Simulation summary

A surface Si atom (bonded to 3 O, and to Cl of the adsorbate; 1.5 Å below the adsorbate-free surface's top heavy atom) beside reacted ZrCl4 (split into Cl3Zr (on O) and Cl (on Si)) on dehydrated a-SiO2 surface carrying free OH groups (1.4 per nm²) alongside strained, exposed Si atoms (0.69 nm⁻² coverage) was studied in r2SCAN+rVV10 (remark: one small patch, and a learned potential made the glass; the surface is metastable, as it has a lower form; other products may be lower), where its smallest bonded Si–O distance equals 1.61 angstrom, its largest bond length d(Si–O) equals 1.63 angstrom and its Si(surface)-Cl(adsorbate) bond distance equals 2.03 angstrom.